Calculations on the (110) surface plane of Ba3ZnN2O (P4/mmm, tetragonal) (thickness t = 8.6 Å) with r2SCAN+SOC yield a VBM depth below vacuum of 2.41 eV.

Calculations on chlorine at the tellurium position (site 2 of 2) in Ta2MoSe4Te2 (P3m1, trigonal) (site fraction 1/8) with HSE06 (remark: doubtful: the cells may differ in a second way, such as a distortion that only some of them made, so their differences needn't come from the stated change) yield an electronic DOS in a window of about ±0.4 eV centered on the Fermi energy of 0.398 states/eV per atom.

With r2SCAN, we obtain for a neutral zinc-on-hafnium antisite in ScHfZn2 (P4/mmm, tetragonal) (periodic cell with 32 atoms) an average outward movement of the atoms coordinating the defect site of -0.046 Å and a largest host-atom relaxation distance of 0.080 Å.

Calculations on WHfTeS3 (Cm, monoclinic) with BEEF-vdW yield a mean atomic volume of 23.6 Å³ per atom.